Calculated properties

Bi1 Na1 Ni1 O6 W1 (space group Pc) was studied in r²SCANh, where its E<sub>f</sub> equals -1.9 eV atom⁻¹.